compound; case; method; remark; electron affinity [eV]
InScTe3; sheet; HSEsol; doubtful; 4.72
GaTe; 2D sheet, on the lattice of GaSe; HSE06; -; 3.27
Sn3S2Te3Se; 2D sheet; PW91; doubtful; 5.33
Sb3InSe2Te4; 2D sheet; LDA; doubtful; 4.77
MoS2; 2D sheet, on the lattice of MoSe2; PBEsol; -; 4.80
TlGaSe2; 2D sheet; HSE06@PBE; doubtful; 4.10
PbSn3O4; 2D sheet; HSE06@PBE; doubtful; 2.45
GeBi2Te4; 2D sheet, +0.8% uniaxial strain in its plane, at right angles to a shortest lattice vector; PBE; -; 4.28
InGaS2; 2D sheet; HSE03; doubtful; 3.97
Hf2Se3S3; 2D sheet; r2SCANh; doubtful; 5.27
W2S3Se; 2D sheet, +0.75% biaxial strain in its plane; PBE; doubtful; 3.71
SnSSe; 2D sheet; HSE06@PBE; doubtful; 5.18
MoSe2; 2D sheet; PBE; -; 3.87
BiSbSe3; 2D sheet, -2% uniaxial strain along a shortest lattice vector; HSE06@PBE; doubtful; 4.77
SiP; 2D sheet, +2% biaxial strain in its plane; r2SCAN; -; 4.05
InSbSeTe2; sheet; r2SCAN; -; 4.94